Simulation summary

Calculations on the gas-phase dissociative electron attachment e⁻ + Si(OH)(OtBu)3 → Si(OH)(OtBu)2 + OtBu⁻ with r2SCAN-D4//ωB97X-D3(BJ) (remark: not checked against measurements) yield a thermochemical threshold at 0 K of 3.37 eV.
Calculations on the gas-phase EI fragmentation ZrF3(NH2) + e⁻ → [ZrF2(NH2)]⁺ + F + 2e⁻ with PBE0-D3(BJ)//ωB97X-D3(BJ) (remark: not checked against measurements) yield a thermochemical threshold at 0 K of 13.58 eV.
Calculations on the gas-phase ion-pair formation e⁻ + GaH3(py) → GaH2(py)⁺ + H⁻ + e⁻ (py: pyridine) with r2SCAN-D4//ωB97X-D3(BJ) (remark: not checked against measurements) yield a thermochemical threshold at 0 K of 7.91 eV.
Calculations on the gas-phase ion-pair formation e⁻ + ZnH(NHtBu) → ZnH⁻ + NHtBu⁺ (rearranged) + e⁻ with B2GP-PLYP-D3(BJ)//ωB97X-D3(BJ) (remark: not checked against measurements) yield a thermochemical threshold at 0 K of 7.60 eV.
With r2SCAN-D4//ωB97X-D3(BJ), we obtain for electron-impact ion-pair formation from gas-phase NClBr2 giving NClBr⁺ and Br⁻ (remark: not checked against measurements) a thermochemical threshold at 0 K of 7.44 eV.
Calculations on the gas-phase ion-pair formation e⁻ + CF3CF=CHF → CHF=CF⁻ + CF3⁺ + e⁻ (parent molecule: (Z)-1,2,3,3,3-pentafluoropropene) with r2SCAN-D4//ωB97X-D3(BJ) (remark: not checked against measurements) yield a thermochemical threshold at 0 K of 11.68 eV.
Calculations on the gas-phase dissociative ionization e⁻ + PH2Br → PH2⁺ + Br + 2 e⁻ with PBE0-D3(BJ)//ωB97X-D3(BJ) (remark: not checked against measurements) yield a thermochemical threshold at 0 K of 12.73 eV.
Calculations on the gas-phase dissociative ionization e⁻ + InH2(iPr) → InH(iPr) + H⁺ + 2 e⁻ with PBE0-D3(BJ)//ωB97X-D3(BJ) (remark: not checked against measurements) yield a thermochemical threshold at 0 K of 16.46 eV.
Calculations on the gas-phase EI fragmentation pathway CH2FO + e⁻ → CH2F + O⁺ + 2e⁻ (parent molecule: fluoromethoxy radical) with CCSD(T)//ωB97X-D3(BJ) (remark: not checked against measurements) yield a thermochemical threshold at 0 K of 17.78 eV.
Calculations on the gas-phase dissociative ionization e⁻ + SiMe3(OMe) → SiMe2(OMe)⁺ + CH3 + 2 e⁻ with r2SCAN-D4//ωB97X-D3(BJ) (remark: not checked against measurements) yield a thermochemical threshold at 0 K of 9.73 eV.
Calculations on the gas-phase dissociative electron attachment e⁻ + SiMe3(acac) → SiMe3⁻ + acac (acac: acetylacetonato) with r2SCAN-D4//ωB97X-D3(BJ) (remark: not checked against measurements) yield a thermochemical threshold at 0 K of 3.27 eV.
With PBE0-D3(BJ)//ωB97X-D3(BJ), we obtain for gas-phase Mg(OAc)⁺ production via e⁻ + Mg(OAc)2 → Mg(OAc)⁺ + OAc + 2e⁻ (remark: not checked against measurements) a thermochemical threshold at 0 K of 12.11 eV.
Calculations on the process GaBr(g) + e⁻ → Ga(g) + Br⁺(g) + 2e⁻ with PBE0-D3(BJ)//ωB97X-D3(BJ) (remark: not checked against measurements) yield a thermochemical threshold at 0 K of 15.92 eV.
With B2GP-PLYP-D3(BJ)//ωB97X-D3(BJ), we obtain for the gas-phase dissociative ionization e⁻ + pyrrolidine → NC4H8⁺ (rearranged) + H + 2 e⁻ (remark: this method's mean absolute error is over its lab check's limit) a thermochemical threshold at 0 K of 8.94 eV.
With r2SCAN-D4//ωB97X-D3(BJ), we obtain for the gas-phase dissociative ionization e⁻ + Ti(OEt) → Ti + OEt⁺ (rearranged) + 2 e⁻ (remark: not checked against measurements; a ground state's spin is unsure) a thermochemical threshold at 0 K of 10.95 eV.
With r2SCAN-D4//ωB97X-D3(BJ), we obtain for the gas-phase dissociative electron attachment e⁻ + H2O2 → HO2⁻ + H (parent molecule: hydrogen peroxide) (remark: not checked against measurements) a thermochemical threshold at 0 K of 2.65 eV.